Relaxed structures from a DFT study of these cases:
- C on O's site with added H near the interface of amorphous HfO2 on amorphous InGaZnO4
- C on O's site near the interface of amorphous HfO2 on amorphous InGaZnO4

They can include metastable forms and reference structures, such as a clean host or a free molecule. Learned potentials proposed many of the starting structures, and made any amorphous part.

A periodic cell (CGa20Hf40In20O159Zn20, charge +3, net moment 1 μB), relaxed in r2SCAN:
260
Lattice="11 0 0 0 11 0 0 0 26.3517" pbc="T T T"
O 5.894 8.403 0.1
O 5.26 0.035 0.374
O 4.426 5.801 0.57
O 3.318 8.148 0.717
O 8.173 7.372 0.835
In 9.573 2.297 0.903
Ga 1.277 4.162 0.877
Zn 5.279 1.968 0.99
Zn 6.197 6.764 1.265
O 10.275 7.45 1.393
C 9.068 6.904 1.528
O 7.672 9.742 1.62
O 0.823 10.071 1.617
In 9.754 9.837 1.712
In 1.907 0.942 1.797
O 6.957 5.06 1.804
In 4.873 9.456 1.766
O 0.81 2.75 2.04
Zn 7.321 0.552 2.084
O 1.51 5.484 2.053
O 3.707 2.027 2.21
O 6.644 2.286 2.407
In 3.436 6.479 2.369
O 9.364 0.876 2.549
O 9.255 3.689 2.723
O 3.232 10.37 2.707
Ga 8.553 5.407 2.781
Ga 0.445 6.836 2.753
O 5.25 7.619 2.776
Zn 5.909 3.931 3.05
O 1.84 7.853 3.105
O 5.857 10.675 3.37
Ga 1.706 9.633 3.544
Zn 3.071 3.149 3.599
O 4.285 4.741 3.568
Zn 4.293 0.721 3.693
In 0.114 3.872 3.817
O 10.15 9.244 3.789
Zn 8.168 2.425 3.925
O 10.334 5.991 3.922
O 1.207 0.505 3.961
O 7.718 6.019 4.422
In 10.194 0.341 4.588
O 1.883 3.985 4.825
In 5.703 7.314 4.775
In 9.143 7.706 4.821
O 3.574 6.887 4.898
Ga 6.846 10.383 4.862
O 6.717 3.342 4.966
O 7.282 8.649 5.083
O 8.158 0.707 5.182
O 3.693 1.757 5.22
O 10.207 2.587 5.179
O 2.185 9.507 5.377
In 3.58 4.951 5.675
Ga 7.238 4.854 5.865
In 2.006 0.609 6.083
Zn 5.358 2.185 6.063
Ga 2.99 8.07 6.162
O 5.915 0.142 6.273
O 5.663 5.743 6.251
O 10.985 10.708 6.468
O 9.883 7.605 6.713
O 4.773 8.478 6.694
Ga 10.651 3.075 6.929
Zn 0.406 8.816 6.958
Ga 7.728 1.025 7.085
O 8.303 4.924 7.359
O 1.822 7.452 7.409
O 0.047 4.783 7.487
Ga 4.882 10.162 7.47
O 0.997 1.919 7.602
O 9.185 2.201 7.745
O 6.448 2.301 7.652
O 3.272 4.554 7.654
Ga 9.727 6.096 7.711
O 3.14 10.732 7.701
Zn 5.588 7.003 7.778
O 8.466 10.602 7.992
Zn 1.701 5.636 8.2
In 10.387 0.428 8.443
O 7.247 7.28 8.709
In 7.793 3.494 8.926
O 0.597 9.578 8.88
O 5.781 10.446 9.013
Zn 2.008 2.299 9.186
Ga 4.203 4.558 9.34
O 4.534 6.469 9.293
In 7.585 9.224 9.259
Ga 2.392 10.037 9.286
O 10.297 6.686 9.413
Zn 5.492 1.416 9.45
O 3.93 2.691 9.558
O 6.103 4.498 10.048
O 3.668 8.929 9.985
Ga 10.903 8.377 10.139
O 2.407 5.44 10.163
O 2.151 0.499 10.31
O 7.179 1.973 10.255
O 10.084 0.959 10.412
O 8.975 4.006 10.626
In 6.356 6.623 10.581
Ga 3.175 7.181 10.582
O 9.271 9.076 10.624
Ga 9.624 5.717 10.847
O 1.347 2.785 10.972
O 1.42 7.953 11.107
O 6.5 8.808 11.097
Ga 4.927 9.864 11.109
O 5.071 0.684 11.308
In 8.297 0.668 11.366
Zn 0.63 0.624 11.572
In 3.398 1.851 11.59
Zn 6.807 3.389 11.701
Ga 1.716 4.43 11.683
O 8.184 6.474 11.677
O 4.573 6.769 11.918
O 10.988 5.206 11.959
O 3.526 3.934 12.138
In 9.858 3.248 12.473
In 8.588 8.482 12.582
O 0.266 9.967 12.589
O 4.209 9.412 12.765
O 7.929 2.193 12.896
Ga 4.499 5.228 12.895
Ga 1.058 8.347 12.988
O 8.121 10.543 13.064
O 10.769 1.57 13.22
O 6.24 4.569 13.184
O 2.655 1.026 13.348
O 10.395 7.492 13.385
Zn 5.511 8.234 13.432
O 2.01 6.69 13.455
O 1.196 3.93 13.62
Zn 7.795 5.853 13.768
O 7.221 7.676 13.891
O 9.38 4.612 14.048
Zn 10.24 10.738 13.97
Zn 3.287 10.323 14.136
Hf 0.224 5.735 14.151
Hf 1.419 2.123 14.463
Hf 7.449 1.005 14.635
O 4.268 5.495 14.728
O 1.863 8.861 14.743
O 5.677 2.274 15.038
Hf 3.008 7.114 15.247
O 4.723 8.204 15.286
Hf 5.721 4.251 15.371
O 8.975 10.913 15.452
O 0.666 0.33 15.563
O 6.092 10.844 15.681
O 8.439 2.392 15.773
O 2.874 2.611 15.843
O 7.354 5.281 15.8
O 1.654 5.656 15.847
O 0.103 2.813 15.966
O 10.209 6.04 15.955
O 3.364 10.72 16.057
Hf 9.217 4.283 16.241
Hf 4.52 1.278 16.462
Hf 10.016 1.176 16.636
Hf 5.871 9.054 16.681
Hf 1.353 9.742 16.684
O 7.575 8.119 16.899
O 2.457 7.855 17.116
O 10.845 8.293 17.16
O 5.371 4.241 17.297
Hf 1.765 3.354 17.463
Hf 0.625 6.43 17.452
O 10.89 4.351 17.697
O 5.137 7.388 17.86
O 10.465 10.621 17.911
O 5.856 1.435 17.985
O 8.328 4.627 18.05
Hf 6.808 6.125 18.072
Hf 9.071 8.803 18.121
O 3.491 2.268 18.236
O 9.384 2.039 18.383
O 2.263 10.236 18.361
O 5.144 9.889 18.482
O 2.136 5.136 18.551
O 7.993 10.448 18.598
O 1.067 1.95 18.653
Hf 3.637 8.454 18.924
Hf 5.262 3.177 19.056
O 8.127 7.226 19.162
Hf 9.809 3.893 19.368
O 10.59 6.127 19.354
Hf 2.58 0.861 19.615
O 5.886 5.254 19.641
O 1.742 7.724 19.59
Hf 6.323 0.22 19.694
Hf 9.644 0.468 19.698
O 6.884 2.434 20.094
O 10.012 8.878 20.063
O 4.572 1.246 20.332
Hf 1.381 5.735 20.342
O 4.316 7.566 20.644
O 2.998 9.887 20.579
O 0.454 0.159 20.694
O 4.184 3.786 20.697
O 0.488 3.989 20.718
O 8.733 4.903 20.76
O 9.604 2.274 20.889
Hf 9.235 6.972 20.934
Hf 0.971 9.062 20.883
O 8.121 0.062 21.001
O 2.307 1.967 21.359
Hf 4.706 5.62 21.415
O 5.881 9.99 21.409
Hf 7.574 3.481 21.654
O 0.27 7.093 21.693
O 7.63 7.978 21.808
Hf 0.417 2.249 21.851
O 2.608 5.883 21.933
Hf 4.184 2.276 22.227
O 6.537 5.177 22.232
Hf 4.14 9.208 22.198
Hf 7.618 9.883 22.53
O 2.116 8.661 22.566
O 4.029 0.175 22.836
O 6.229 2.303 22.836
O 9.084 6.335 22.954
O 4.247 4.246 23.113
O 9.769 9.198 23.076
O 5.116 7.556 23.233
O 8.629 3.267 23.352
Hf 1.602 6.907 23.38
O 0.767 0.87 23.456
O 0.443 3.425 23.536
Hf 7.081 6.669 23.492
O 8.698 0.481 23.732
O 3.382 2.149 24.237
O 6.297 10.942 24.338
O 7.619 8.53 24.364
Hf 10.408 10.711 24.378
Hf 7.424 1.932 24.545
Hf 9.77 4.559 24.484
O 0.061 6.233 24.54
Hf 9.678 7.787 24.606
O 2.963 6.189 24.681
O 3.714 9.296 24.687
Hf 4.223 0.25 24.826
O 0.579 8.798 24.813
O 5.821 5.745 24.94
Hf 1.339 2.213 24.957
Hf 4.189 4.291 25.064
O 8.425 5.984 25.162
Hf 4.437 7.398 25.363
O 5.69 2.955 25.673
O 8.451 3.378 25.787
O 10.832 1.131 25.898
O 9.381 9.568 25.875
Hf 7.254 9.912 25.941
O 2.433 0.482 26.034
O 2.549 3.57 26.098
O 10.913 3.802 26.068
Zn 7.058 4.681 26.208
O 7.861 0.923 26.335
In 1.909 9.376 26.264

A periodic cell (CGa20Hf40In20O159Zn20, charge +4), relaxed in r2SCAN:
260
Lattice="11 0 0 0 11 0 0 0 26.3517" pbc="T T T"
O 7.881 0.965 0.039
O 6.087 8.328 0.21
O 5.261 0.008 0.412
O 4.451 5.666 0.421
O 3.447 8.221 0.733
Ga 1.24 4.166 0.83
O 0.137 7.153 0.752
In 9.488 2.362 0.859
Zn 5.258 1.966 1.038
C 10.509 6.316 1.194
O 0.823 9.928 1.65
O 7.666 9.747 1.65
O 0.749 2.576 1.769
Zn 7.059 7.562 1.767
In 9.726 9.525 1.824
In 1.909 0.831 1.858
O 7.259 5.509 1.885
In 4.8 9.57 1.859
Zn 7.338 0.646 2.052
In 3.612 6.536 2.108
O 6.703 2.527 2.245
O 1.939 5.14 2.154
O 3.675 2.025 2.255
O 8.899 7.524 2.498
O 9.253 0.998 2.743
O 9.377 3.748 2.69
Zn 6.121 4.229 2.912
Ga 8.94 5.576 2.87
O 5.277 7.742 2.889
O 3.1 10.37 2.949
Zn 3.101 3.647 3.014
O 1.917 7.531 3.053
O 5.843 10.923 3.238
Ga 1.551 9.272 3.478
O 4.465 4.956 3.577
In 0.172 3.072 3.73
Zn 8.163 2.51 3.835
Zn 4.192 0.873 3.867
O 10.484 9.381 3.884
Ga 1.326 5.996 3.983
O 1.073 1.041 4.116
O 10.488 5.986 4.058
O 1.761 4.135 4.488
O 7.802 5.993 4.546
In 10.094 0.325 4.705
In 9.269 7.747 4.666
In 5.874 7.213 4.776
Ga 6.71 10.399 4.775
O 6.752 3.313 4.945
O 7.326 8.713 4.98
O 8.038 0.589 5.349
O 3.657 2.182 5.346
O 9.958 2.605 5.311
O 2.685 6.375 5.283
O 1.963 9.381 5.331
In 3.598 4.501 5.688
O 5.309 0.054 5.792
Ga 7.256 4.804 5.879
Zn 5.465 2.101 6.003
In 1.936 0.652 6.07
O 5.58 5.652 6.181
Ga 2.775 7.946 6.19
O 4.634 8.291 6.454
O 10.953 10.79 6.556
O 9.842 7.645 6.652
Ga 10.584 3.163 6.979
Zn 0.304 8.882 7.02
Ga 7.912 1.023 7.185
Ga 4.734 10.041 7.214
O 8.27 4.893 7.404
O 0.023 4.873 7.454
O 0.985 2.015 7.567
O 6.495 2.144 7.607
O 3.016 10.608 7.596
O 3.194 4.481 7.694
Ga 9.659 6.15 7.679
Zn 5.47 6.923 7.717
O 1.793 7.623 7.7
O 9.222 2.241 7.889
Zn 1.702 5.698 8.158
O 8.574 10.632 8.154
In 10.473 0.515 8.595
O 7.153 7.256 8.607
O 5.825 10.394 8.59
O 0.493 9.618 8.937
In 7.717 3.471 8.96
Zn 2.051 2.328 9.121
In 7.523 9.187 9.178
Ga 2.335 9.951 9.239
Zn 5.484 1.253 9.33
O 4.479 6.42 9.256
Ga 4.154 4.503 9.364
O 10.186 6.712 9.406
O 3.969 2.612 9.505
O 6.064 4.471 10.022
O 3.638 8.89 9.958
O 2.095 0.463 10.206
O 7.108 1.904 10.249
O 2.373 5.4 10.151
Ga 10.824 8.379 10.16
O 10.062 1.065 10.542
In 6.316 6.608 10.528
Ga 3.119 7.139 10.544
O 8.898 3.99 10.636
O 9.189 9.104 10.633
Ga 9.589 5.689 10.841
O 1.385 2.739 10.927
O 6.429 8.797 10.991
O 5.005 0.538 11.147
O 1.375 7.935 11.072
Ga 4.827 9.739 11.173
In 8.242 0.582 11.351
In 3.403 1.792 11.508
Zn 0.666 0.614 11.595
O 8.138 6.471 11.634
Zn 6.771 3.33 11.699
Ga 1.715 4.377 11.665
O 10.964 5.13 11.916
O 4.544 6.743 11.867
O 3.571 3.893 12.036
In 9.818 3.163 12.413
In 8.569 8.454 12.588
O 0.251 9.941 12.565
O 4.167 9.333 12.827
O 7.902 2.131 12.878
Ga 4.487 5.201 12.852
Ga 1.043 8.318 12.967
O 8.049 10.492 13.067
O 10.792 1.565 13.245
O 6.223 4.533 13.152
O 2.654 0.99 13.282
O 10.377 7.445 13.322
O 1.992 6.677 13.424
Zn 5.494 8.181 13.495
O 1.268 3.922 13.575
Zn 7.785 5.792 13.717
O 7.208 7.617 13.874
O 9.381 4.557 13.999
Zn 10.286 10.721 13.982
Hf 0.216 5.688 14.101
Zn 3.24 10.309 14.159
Hf 1.455 2.12 14.436
Hf 7.46 0.966 14.635
O 4.252 5.483 14.678
O 1.835 8.838 14.736
O 5.691 2.251 15.033
Hf 2.984 7.095 15.232
O 4.71 8.169 15.324
Hf 5.694 4.231 15.35
O 9.008 10.894 15.434
O 0.698 0.311 15.55
O 6.101 10.818 15.687
O 8.469 2.363 15.756
O 2.91 2.601 15.816
O 7.346 5.239 15.75
O 1.646 5.623 15.812
O 0.146 2.805 15.931
O 10.201 6.014 15.899
O 3.37 10.701 16.064
Hf 9.197 4.266 16.204
Hf 4.532 1.258 16.46
Hf 10.051 1.172 16.617
Hf 5.857 9.044 16.707
Hf 1.338 9.715 16.697
O 7.556 8.089 16.908
O 2.43 7.826 17.108
O 10.822 8.267 17.139
O 5.365 4.244 17.28
Hf 1.77 3.341 17.43
Hf 0.602 6.403 17.404
O 10.876 4.333 17.666
O 5.127 7.383 17.887
O 10.47 10.603 17.89
O 5.866 1.432 17.981
O 8.318 4.624 18.022
Hf 6.804 6.121 18.059
Hf 9.066 8.79 18.119
O 3.492 2.258 18.219
O 9.39 2.026 18.363
O 2.26 10.207 18.368
O 2.12 5.13 18.517
O 5.137 9.892 18.495
O 1.066 1.921 18.595
O 7.99 10.434 18.599
Hf 3.634 8.447 18.946
Hf 5.261 3.171 19.038
O 8.132 7.209 19.163
Hf 9.796 3.884 19.339
O 10.585 6.127 19.322
Hf 2.572 0.852 19.601
O 5.884 5.242 19.622
O 1.753 7.728 19.613
Hf 6.326 0.226 19.697
Hf 9.65 0.462 19.677
O 10.018 8.87 20.048
O 6.883 2.444 20.088
O 4.567 1.244 20.327
Hf 1.369 5.73 20.301
O 2.999 9.897 20.597
O 0.456 0.16 20.672
O 4.172 3.78 20.675
O 0.48 3.982 20.683
O 4.329 7.568 20.666
O 8.744 4.904 20.75
O 9.596 2.277 20.876
Hf 9.245 6.955 20.916
Hf 0.968 9.064 20.896
O 8.134 0.09 20.993
O 2.288 1.967 21.334
Hf 4.709 5.603 21.381
O 5.901 10 21.42
Hf 7.571 3.49 21.65
O 0.261 7.094 21.683
Hf 0.398 2.26 21.839
O 7.672 7.992 21.789
O 2.614 5.833 21.886
Hf 4.156 2.29 22.21
O 6.543 5.214 22.197
Hf 4.153 9.248 22.218
Hf 7.653 9.922 22.528
O 2.138 8.653 22.58
O 6.221 2.323 22.817
O 4.052 0.194 22.856
O 9.046 6.271 23.013
O 9.764 9.259 23.047
O 4.271 4.261 23.118
Hf 1.686 6.867 23.331
O 5.155 7.612 23.259
O 0.706 0.873 23.446
O 8.602 3.292 23.372
Hf 7.069 6.745 23.426
O 0.383 3.441 23.533
O 8.635 0.471 23.817
O 3.245 2.136 24.149
O 7.614 8.584 24.334
O 0.124 6.248 24.436
Hf 10.387 10.744 24.423
O 6.276 10.996 24.381
Hf 9.736 4.632 24.467
Hf 7.348 2.006 24.569
Hf 9.746 7.814 24.553
O 3.062 6.288 24.662
O 3.799 9.338 24.748
Hf 4.242 0.356 24.846
O 0.573 8.904 24.811
Hf 1.296 2.238 24.937
O 5.966 5.744 24.906
Hf 4.223 4.29 25.082
O 8.666 6.232 25.431
Hf 4.595 7.399 25.392
O 5.489 2.671 25.559
O 8.294 3.529 25.797
O 10.76 1.171 25.877
Hf 7.255 9.959 25.92
O 2.503 3.619 26.003
O 9.356 9.44 25.966
O 2.431 0.492 26.088
O 10.842 3.885 26.056
In 1.986 9.373 26.189
Zn 7.229 5.133 26.343

A periodic cell (CGa20Hf40In20O159Zn20, charge +2), relaxed in r2SCAN:
260
Lattice="11 0 0 0 11 0 0 0 26.3517" pbc="T T T"
O 7.878 0.941 -0.002
O 6.11 8.289 0.148
O 4.451 5.652 0.32
O 5.262 0 0.396
O 3.465 8.181 0.674
O 0.219 7.098 0.754
In 9.505 2.303 0.887
Ga 1.305 4.122 0.87
Zn 5.273 1.954 1.081
C 10.576 6.281 1.215
O 7.623 9.718 1.62
O 0.849 9.875 1.597
O 0.74 2.528 1.722
Zn 7.121 7.54 1.746
O 7.338 5.471 1.838
In 4.846 9.532 1.821
In 9.732 9.58 1.809
In 1.915 0.807 1.887
Zn 7.371 0.608 2.122
In 3.67 6.487 2.059
O 2.012 5.055 2.21
O 3.691 2.034 2.326
O 6.757 2.45 2.263
O 8.975 7.492 2.428
O 9.381 0.754 2.538
O 9.398 3.648 2.698
Ga 8.995 5.509 2.846
O 5.346 7.748 2.813
O 3.105 10.28 2.846
Zn 6.231 4.186 2.946
O 2.034 7.45 3.112
Zn 3.314 3.678 3.251
O 5.827 10.832 3.328
O 4.624 5.108 3.417
Ga 1.578 9.19 3.447
In 0.272 3.068 3.715
Zn 4.165 0.737 3.823
O 10.556 9.308 3.845
Zn 8.227 2.516 4.028
O 10.57 5.923 4.018
O 1.08 1.009 4.052
Ga 1.428 5.928 4.056
O 7.871 5.939 4.494
In 10.156 0.278 4.619
O 1.845 4.069 4.572
In 9.335 7.676 4.612
In 5.886 7.189 4.704
O 7.414 8.639 4.84
Ga 6.819 10.337 4.782
O 6.743 3.366 4.934
O 8.136 0.656 5.144
O 9.988 2.629 5.245
O 1.972 9.335 5.302
O 2.666 6.323 5.473
O 3.749 1.235 5.564
Ga 7.235 4.846 5.884
In 1.904 0.477 6.109
Zn 5.16 2.471 6.134
In 3.594 4.5 6.078
O 5.664 5.822 6.231
Ga 2.769 7.97 6.27
O 6.042 10.886 6.333
O 4.608 8.355 6.527
O 10.899 10.733 6.515
O 9.82 7.602 6.631
Ga 7.627 0.909 7.038
Ga 10.519 3.148 6.955
Zn 0.225 8.864 7.061
Ga 4.739 10.085 7.347
O 8.227 4.912 7.425
O 10.965 4.848 7.514
O 0.896 1.969 7.555
O 6.411 2.21 7.617
Ga 9.617 6.136 7.686
O 2.971 10.483 7.702
O 9.114 2.196 7.759
Zn 5.399 6.973 7.796
O 1.738 7.707 7.776
O 2.9 4.452 8.113
O 8.444 10.639 8.107
Zn 1.55 5.84 8.369
In 10.339 0.562 8.529
O 7.101 7.289 8.678
Zn 2.072 2.744 8.858
In 7.717 3.407 8.913
O 0.371 9.682 8.944
O 5.623 10.32 8.937
In 7.457 9.221 9.224
Ga 2.247 9.86 9.32
Zn 5.501 1.259 9.373
O 3.997 2.514 9.434
O 4.459 6.323 9.366
O 10.146 6.766 9.42
Ga 4.219 4.415 9.612
O 3.632 8.834 9.991
O 6.127 4.435 10.099
Ga 10.736 8.451 10.182
O 7.137 1.873 10.26
O 2.064 5.72 10.322
O 2.071 0.266 10.441
O 9.988 1.093 10.533
O 8.934 3.993 10.541
In 6.311 6.61 10.566
O 1.431 2.815 10.739
Ga 3.099 7.197 10.679
O 9.106 9.172 10.682
Ga 9.562 5.692 10.822
O 1.304 8.179 11.11
O 6.425 8.794 11.103
Ga 4.833 9.816 11.104
O 5.045 0.618 11.293
In 8.199 0.522 11.376
In 3.292 1.734 11.366
Zn 0.544 0.527 11.563
O 3.671 4.035 11.639
Ga 1.658 4.418 11.585
Zn 6.703 3.26 11.697
O 8.134 6.463 11.67
O 10.875 5.079 11.956
O 4.562 6.781 11.957
In 9.74 3.152 12.345
In 8.539 8.478 12.639
O 0.044 9.954 12.642
Ga 4.47 5.172 12.816
O 4.127 9.364 12.769
O 7.884 2.132 12.894
Ga 0.967 8.388 12.988
O 8.012 10.515 13.148
O 10.83 1.634 13.201
O 6.192 4.5 13.169
O 2.726 1.097 13.298
O 10.343 7.428 13.337
O 1.943 6.738 13.398
Zn 5.464 8.187 13.395
O 1.443 3.986 13.485
Zn 7.767 5.795 13.696
O 7.17 7.618 13.898
O 9.367 4.545 14.007
Hf 0.201 5.691 14.065
Zn 3.275 10.37 14.102
Zn 10.248 10.826 14.06
Hf 1.481 2.191 14.381
O 4.179 5.441 14.632
Hf 7.45 0.994 14.665
O 1.816 8.89 14.713
O 5.697 2.277 15.059
Hf 2.959 7.12 15.177
Hf 5.664 4.257 15.342
O 4.698 8.155 15.271
O 0.703 0.366 15.548
O 8.995 10.945 15.515
O 7.319 5.268 15.748
O 6.081 10.839 15.686
O 8.487 2.401 15.773
O 2.925 2.637 15.807
O 1.637 5.637 15.787
O 0.165 2.873 15.88
O 10.2 6.046 15.879
O 3.367 10.715 16.029
Hf 9.185 4.307 16.182
Hf 4.519 1.275 16.456
Hf 10.087 1.239 16.644
Hf 5.836 9.042 16.652
Hf 1.345 9.751 16.662
O 7.551 8.128 16.883
O 2.423 7.847 17.066
O 10.82 8.303 17.114
O 5.347 4.277 17.276
Hf 1.772 3.378 17.395
Hf 0.6 6.435 17.376
O 10.867 4.353 17.651
O 5.119 7.401 17.855
O 10.467 10.635 17.89
O 5.861 1.457 17.97
O 8.309 4.651 18.013
Hf 6.801 6.144 18.044
Hf 9.063 8.828 18.091
O 3.487 2.29 18.214
O 2.273 10.228 18.34
O 9.384 2.053 18.384
O 1.06 1.912 18.501
O 2.119 5.163 18.489
O 5.14 9.908 18.458
O 7.989 10.463 18.596
Hf 3.637 8.47 18.922
Hf 5.263 3.198 19.029
O 8.136 7.24 19.133
Hf 9.79 3.915 19.329
O 10.584 6.154 19.296
Hf 2.565 0.874 19.578
O 5.878 5.279 19.604
O 1.751 7.754 19.578
Hf 6.319 0.24 19.68
Hf 9.641 0.477 19.681
O 10.017 8.906 20.025
O 6.882 2.468 20.079
O 4.564 1.26 20.304
Hf 1.367 5.754 20.276
O 0.465 0.19 20.645
O 0.49 3.994 20.645
O 4.323 7.59 20.636
O 3.002 9.923 20.574
O 4.175 3.804 20.657
O 8.745 4.928 20.737
O 9.595 2.302 20.887
Hf 9.245 6.986 20.898
Hf 0.972 9.086 20.868
O 8.121 0.113 20.986
O 2.291 1.996 21.303
Hf 4.713 5.628 21.373
O 5.894 10.013 21.397
O 0.266 7.119 21.646
Hf 7.589 3.493 21.653
Hf 0.407 2.278 21.834
O 7.669 8.014 21.754
O 2.612 5.857 21.856
Hf 4.168 2.307 22.194
O 6.554 5.218 22.163
Hf 4.152 9.265 22.214
O 2.137 8.678 22.545
Hf 7.644 9.935 22.523
O 4.055 0.215 22.836
O 6.232 2.332 22.808
O 9.059 6.302 22.977
O 9.771 9.265 23.014
O 4.28 4.273 23.087
O 5.165 7.598 23.207
Hf 1.685 6.893 23.314
O 0.724 0.883 23.42
O 8.611 3.316 23.38
Hf 7.09 6.742 23.4
O 0.403 3.45 23.513
O 8.655 0.486 23.773
O 3.264 2.156 24.126
O 7.63 8.582 24.299
O 6.29 10.978 24.343
O 0.13 6.254 24.406
Hf 10.401 10.747 24.39
Hf 9.772 4.622 24.492
Hf 9.753 7.82 24.531
Hf 7.373 2 24.579
O 3.065 6.29 24.6
O 3.82 9.344 24.694
Hf 4.255 0.37 24.835
O 0.592 8.895 24.776
Hf 1.304 2.245 24.945
O 6.005 5.722 24.858
Hf 4.241 4.265 25.062
O 8.689 6.225 25.398
Hf 4.61 7.38 25.352
O 5.501 2.643 25.562
O 10.756 1.171 25.83
O 8.342 3.504 25.81
O 9.364 9.447 25.932
Hf 7.261 9.949 25.906
O 2.539 3.598 25.999
O 10.92 3.881 26.031
O 2.442 0.499 26.061
In 2.002 9.367 26.177
Zn 7.252 5.119 26.314
